crystal & space group & method & result \\
\hline
RbPdNbS3 & Cmcm & r2SCAN meta-GGA & net magnetic moment 0.0 μB per atom \\
yttrium oxybromide & P4/nmm & r²SCAN+rVV10 & hole mass in the heaviest direction 2.28 mₑ; holes' distance to the next band at their edge 0.12 eV; electrons' least distance to the next band, among the states near their edge 0.33 eV; holes' least distance to the next band, among the states near their edge 0.06 eV; distance from the electrons' edge to the other spin's 0.00 eV; distance from the holes' edge to the other spin's 0.00 eV \\
RbTlI$_{3}$Br & I4mm & r2SCAN meta-GGA & volume 46 Å³ per atom \\
Tl2GeAs2S6 & P-3 & r²SCAN, averaged at 300 K & mean hole mass 1.09 mₑ \\
cadmium tin phosphide & Pna2$_{1}$ & r2SCAN meta-GGA & volume 26 Å³ per atom \\
Na$_{2}$TlGaTe$_{4}$ & I$\bar{4}$2m & r²SCAN+rVV10 & volume 30 Å³ per atom \\
SrCa2Mg6N6 & P-3m1 & r2SCAN meta-GGA & formation energy -0.9 eV per atom \\
Ba4HgBi2 & I4/mcm & r²SCAN+rVV10 & net magnetic moment 0.2 μB per atom \\